With TPSS, we obtain for V4Fe4Bi3Sb (space group P-43m) (remark: doubtful: it includes the strain energy of another functional's geometry) a formation energy referenced to the F-43m phases of VFeSb and VFeBi of 3.906 meV per atom.